{"compound": "(0001) face of beta-Si3N4 bearing 6.0 NH2 and 6.0 NH species per square nanometre", "system": "N atom (in C4H15HfN4; bonded to 2 C and Hf; one of 2 alike) of the adsorbed product of the step N-Hf(NMe2)3* + N2H4 → N-Hf(NMe2)2(NHNH2)* + HNMe2 (earlier: Hf(NMe2)4 binds at N-H and loses NMe2 as HNMe2), adsorbed at an areal density of 0.67/nm²", "method": "PBEsol ΔSCF on r²SCAN+rVV10 geometries", "remark": "its lab check passed, but had no case like this; the product may have lower forms", "N 1s XPS peak position on a binding-energy scale zeroed at the adsorbate-free surface's vacuum level and calibrated with one measured line [eV]": 401.43, "N 1s chemical shift referenced to the substrate's own N 1s line [eV]": 0.88}
{"compound": "bare, unpassivated (110) RuAl", "system": "O atom (bonded to H and C, and to Ru of the surface) of intact adsorbed CF3COOH, adsorbed at an areal density of 1.00/nm²", "method": "r²SCAN ΔSCF on r²SCAN+rVV10 geometries", "remark": "its lab check passed, but had no case like this", "BE(O 1s) relative to the Fermi edge with single-line experimental calibration [eV]": 533.40}
{"compound": "silicon (100) surface in the 2×1 reconstruction with one hydrogen atom bonded to each dimer atom", "system": "O atom (in C5H6F3O2; bonded to C, and to Si of the surface; accepting an H bond from O) of reacted trifluoroacetylacetone (enol) (turned into C5H6F3O2 (with H from the slab, on Si)), adsorbed at an areal density of 0.85/nm²", "method": "r²SCAN on r²SCAN+rVV10 geometries", "remark": "other products may be lower", "net Bader charge of the oxygen atom in the ground state [e]": -1.39, "final-state Bader charge of O, including the core-hole charge [e]": -0.82, "Bader electron gain ΔN of the adsorbate in response to core ionization (overestimates the transferred charge)": 0.19}
{"compound": "alpha-quartz GeO2", "space_group": "P3121", "system": "Ru on Ge's site", "method": "r²SCAN with HSE06 band edges", "remark": "the carriers may be the host's own; a charge may not be stable", "most positive thermodynamically stable charge state [e]": 3}
{"compound": "MoCl4 adsorbed on Si-terminated tetragonal MoSi2(112)", "method": "rev-vdW-DF2", "remark": "this method missed its lab check", "adsorption energy (negative values indicate binding) [eV]": -2.70, "formation energy E_f with respect to solid molybdenum and gaseous HCl and H2 [eV]": -3.17}
{"compound": "m-ZrO2", "system": "mercury substituting for zirconium, net spin moment: 1 μB for charge -1, 0 μB for charge -2", "method": "r2SCAN meta-GGA", "remark": "one charge is never the lowest (negative U); the host also self-traps holes; such energies were too low in their lab check", "vertical photoluminescence energy for hole capture at charge -2 [eV]": 0.23, "vertical optical transition energy for hole ionization at q = -1 [eV]": 1.69}
{"compound": "splitting of adsorbed CH3NH2 into adsorbed CH3NH and one hydrogen adatom on the nitrogen-terminated (10-11) plane of epsilon-phase TaN", "method": "harmonic transition-state theory on r²SCAN+rVV10//rev-vdW-DF2", "remark": "the same calculation in rev-vdW-DF2 missed its lab check on barriers", "decadic logarithm of the forward rate coefficient in s⁻¹ at 200 °C": 5.3, "decadic logarithm of the forward rate coefficient in s⁻¹ at 300 °C": 6.6, "decadic logarithm of the forward rate coefficient in s⁻¹ at 400 °C": 7.6, "log10 of the reverse rate constant in s⁻¹ at 300 °C, per site at unit coverages": -4.2, "log10 of the reactive sticking coefficient at 300 °C": 0.0}
{"compound": "gas-phase dissociative electron capture by [CuCl]2 to give CuCl and the CuCl⁻ anion", "method": "r²SCAN-D4//ωB97X-D3(BJ)", "remark": "not checked against measurements", "reaction threshold energy from thermochemistry at 0 K [eV]": 0.81}
{"compound": "non-crystalline In–Ga–Zn oxide with [In]:[Ga]:[Zn] = 2:1:1", "system": "O atom (bonded to 2 In and 2 Ga; 3.49 Å from the defect) at interstitial H (charge +1; as a hydroxyl; nearest metals Zn at 2.3 Å, Zn at 2.3 Å, In at 2.6 Å, Ga at 2.8 Å and In at 3.0 Å)", "method": "HSE06 on r²SCAN geometries", "remark": "such values missed their lab check; a learned potential made the glass", "electric quadrupole coupling constant C_Q of the O-17 nucleus [MHz]": -3.02}
{"compound": "gas-phase dissociation AuMe(C2H4) → AuMe + C2H4", "method": "r²SCAN-D4//ωB97X-D3(BJ)", "remark": "not checked against measurements", "D_0 [eV]": 1.30}
{"compound": "the gas-phase oxidative addition Ru(dmbd)(CO)2 + CH4 → RuH(dmbd)(CH3)(CO)2", "system": "dmbd: 2,3-dimethylbutadiene", "method": "ωB97X-D3(BJ)", "S(TS) − ΣS(isolated starting reactants) at 298 K and 1 bar for step 2 of 2 on the singlet path [J/(mol K)]": -149.2, "ΔZPVE (TS minus isolated reactants, singlet PES, step 2 of 2) [kJ mol⁻¹]": -0.2}
{"compound": "amorphous Ga-Zn mixed oxide with a molar Ga-to-Zn ratio of 5:1", "system": "O atom (bonded to 3 Ga; 2.83 Å from the defect) at an O vacancy holding one H (charge +1; as H on metal; the missing O was bonded to 3 Ga; nearest metals Ga at 1.7 Å, Ga at 1.8 Å, Ga at 2.2 Å, Ga at 3.5 Å and Ga at 3.5 Å)", "method": "HSE06 on r²SCAN geometries", "remark": "such values missed their lab check; a learned potential made the glass", "electric quadrupole coupling constant C_Q of the O-17 nucleus [MHz]": 6.47}
{"compound": "gaseous PdI", "system": "name: palladium monoiodide", "method": "ωB97X-D3(BJ)", "Hirshfeld charge q(Pd) [e]": 0.42, "Hirshfeld charge q(I) [e]": -0.42, "Pd Hirshfeld spin population": 0.83, "I Hirshfeld spin population": 0.17}
{"compound": "2H-WSe2", "system": "indium substituting for tungsten", "method": "HSE06 hybrid DFT", "remark": "not checked against measurements", "ZPL of the conduction-band-to-defect transition (initial charge state 0) [eV]": 0.90, "Franck-Condon shift d_FC for capture of an electron by a center of charge 0 [eV]": 0.08, "mean energy of the phonons coupled to electron capture by a center of charge 0 [meV]": 17, "lower bound on the Huang–Rhys factor S for electron capture in charge state 0": 4.7, "classical electron capture barrier ΔE_b (initial charge 0) [eV]": 2.02, "peak photon energy emitted if electron capture by the 0 charge state is radiative [eV]": 0.82}
{"compound": "gas-phase DI channel e⁻ + SeO2Cl → 2e⁻ + SeO2⁺ + Cl", "method": "ωB97M-V//ωB97X-D3(BJ)", "remark": "not checked against measurements", "reaction threshold energy from thermochemistry at 0 K [eV]": 12.17}
{"compound": "C", "space_group": "P63/mmc", "system": "graphitic structure, in tension along [10-10], other stresses relaxed", "method": "r²SCAN+rVV10", "spacing of the C-C neighbours stretched most by the load at 0% strain in tension [Å]": 1.417, "spacing of the C-C neighbours stretched most by the load at 1% strain in tension [Å]": 1.429, "spacing of the C-C neighbours stretched most by the load at 2.5% strain in tension [Å]": 1.449, "spacing of the C-C neighbours stretched most by the load at 5% strain in tension [Å]": 1.483, "spacing of the C-C neighbours stretched most by the load at 7.5% strain in tension [Å]": 1.518, "spacing of the C-C neighbours stretched most by the load at 10% strain in tension [Å]": 1.562}
{"compound": "pristine W(110)", "system": "bis(ethylbenzene)molybdenum adsorbed on a full inhibitor layer of (dimethylamino)trimethylsilane (bound by SiMe3(NMe2) → SiC5H14N* + ½ H2; 2.0 per nm²), less one molecule per cell,, in-plane cell area 1.48 nm²", "method": "transition-state theory on rev-vdW-DF2//r²SCAN+rVV10", "remark": "not checked against measurements; a structure isn't fully relaxed; with estimated vibrations", "Arrhenius activation energy for molecular desorption (250 °C) [eV]": 2.28, "log10 of the molecular desorption rate constant in s⁻¹ at 150 °C": -7.3, "log10 of the molecular desorption rate constant in s⁻¹ at 250 °C": -2.1, "log10 of the molecular desorption rate constant in s⁻¹ at 350 °C": 1.4}
{"compound": "gas-phase dissociative electron attachment e⁻ + SiMe3(StBu) → SiMe3⁻ + StBu", "method": "PBE0-D3(BJ)//ωB97X-D3(BJ)", "remark": "not checked against measurements", "reaction threshold energy from thermochemistry at 0 K [eV]": 3.01}
{"compound": "H-elimination step cyclo[C(CHCH)CHCHCHCH]* → cyclo[C(CHC)CHCHCHCH]* + H* on an Ru(0001) slab", "method": "rev-vdW-DF2", "remark": "not checked against measurements", "surface reaction energy ΔE, each adsorbate in its own cell [eV]": -0.24}
{"compound": "reaction GaCl(AsH3)(g) + e⁻ → GaCl(g) + AsH3⁺(g) + 2e⁻", "method": "PBE0-D3(BJ)//ωB97X-D3(BJ)", "remark": "not checked against measurements", "reaction threshold energy from thermochemistry at 0 K [eV]": 9.85}
{"compound": "Cu_n cluster (n = 5) adsorbed on a 1T-phase SnS2 monolayer", "system": "adsorbed without reacting with the surface", "method": "r²SCAN+rVV10", "remark": "this method missed its lab check; rests on an intact structure that is metastable against reacting with the surface; the flat form may be barely stable, or a saddle; the flat form isn't level", "energy of the heaped or upright form less the flat-lying form [eV]": -0.34}
{"compound": "C2H2 on Co/Si-terminated CoSi(100)", "method": "rev-vdW-DF2", "remark": "this method missed its lab check", "adsorption energy (negative values indicate binding) [eV]": -2.07, "E_form using CH4 gas and H2 gas as references [eV]": 2.44}
{"compound": "gaseous ZnCl(OMe)", "system": "name: chloro(methoxo)zinc", "method": "ωB97M-V//ωB97X-D3(BJ)", "remark": "not checked against measurements", "VIE [eV]": 10.12, "ionization energy (adiabatic) [eV]": 9.72, "EA_adiab [eV]": 0.78, "vertical detachment energy of the anion [eV]": 2.10}
{"compound": "single Mn atom on free-standing monolayer 1H-WSe2 with one Se of the top layer substituted by O", "method": "r²SCAN+rVV10", "remark": "not checked against measurements; assumes that the spin changes freely", "permeation barrier through the sheet from the upper side, relative to the adsorption site where the atom lands [eV]": 1.98, "penetration barrier from below, relative to the landing site [eV]": 1.36}